Computed values

With r2SCAN, we obtain for Ti3MnFe2Co2 [R-3m] a mean screening shift of Co 2p3/2 of 0.01 eV.